Simulation summary

V_O near the GeO2/Ge(001) interface, 0.4 Å into the amorphous GeO2 from interface 1, at a site bonded to 2 Ge
functional: TASK
remark: one site in one model; one charge is only metastable; the same calculation in HSE06 missed its lab check
ε(+1/0) − E_VBM, Ge: -0.66 eV
ε(0/-1) − E_VBM, Ge: 1.13 eV
ε(0/-2) − E_VBM, Ge: 0.85 eV